crystal	symmetry	case	measured	functional	result
RuPdSi4	R-3m, No. 166	-	-	PET-OMat-S (machine-learned potential)	volume 15.7 Å³/atom
V2AlO4	I4_1/amd, No. 141	-	-	PBE	lattice constant a 5.842 Å; lattice constant c 8.318 Å
KInSn	F-43m, No. 216	substitutional germanium on the indium site (GeIn), 1 out of 8	-	PBEsol	density of states within about 0.4 eV of the Fermi level 0.159 states/eV per atom
TiNb	I4_1/amd, No. 141	(110) surface, 9.1 Å thick film	-	PBEsol	mean distance to the nearest neighbour 2.681 Å; distance between the film's outermost nuclei 6.691 Å; shortest distance between two atoms 2.672 Å
CoNiB2	Amm2, No. 38	-	-	PET-OMat-S (machine-learned potential)	shear modulus (Hill average) 120.9 GPa; Young's modulus (Hill average) 316.3 GPa
ScAlO3	R32	Mg substituting for Al, 25% Mg	-	PBEsol	largest spin moment on one atom 0.095 μB
HfRh3	Pm-3m	-	-	optB86b-vdW	density of states within about 0.2 eV of the Fermi level 0.900 states/eV per atom; mean Fermi velocity 4.239 10⁵ m/s
quartz (silica)	P3_121, No. 152	(0001) surface, 5.5 Å thick film	SiO2 (quartz, P3121): mean surface energy 0.78 J/m² (powder)	rigid-ion Morse (force field)	surface energy 2.65 J/m2